Simulation summary

At the EAM (force field) level, Fe4CoNi15 (P4/mmm) shows a bulk modulus of 164 GPa. According to MACE-MPA-0 (machine-learned potential), IrRuRh4Ni2Al8 (Imm2) has a bulk modulus of 200 GPa. According to PBEsol, Ni3Pt5Si8Ge8 (I4/mmm) has a bulk modulus of 141 GPa. At the r2SCAN level, In2TeS (Pmn21, #31) (remark: doubtful: it relaxed to a cell whose proportions differ from the given one's by over 8%) shows a bulk modulus of 21 GPa. According to PET-OMAD-S (machine-learned potential), CdHgSeTe (Cm, #8) has a bulk modulus of 45 GPa. According to PET-OMat-S (machine-learned potential), NbMoAs4 (P2/m, #10) has a bulk modulus of 118 GPa. At the SevenNet-0 (machine-learned potential) level, La2Ag2O5 (C2/m, #12) shows a bulk modulus of 78 GPa. According to MACE-MPA-0 (machine-learned potential), CoNiV4Se8 (P-1, #2) has a bulk modulus of 67 GPa. At the GFN1-xTB (tight binding) level, Sn4Ge10SiC (P1) shows a bulk modulus of 48 GPa. According to PET-OMat-S (machine-learned potential), Ca2Mg3Y (P4/mmm, #123) has a bulk modulus of 28 GPa. At the PBEsol level, KRbCo4Se4 (Cmmm) shows a bulk modulus of 48 GPa. According to PBEsol, Ta4NbIr5 (P4/mmm, #123) has a bulk modulus of 295 GPa.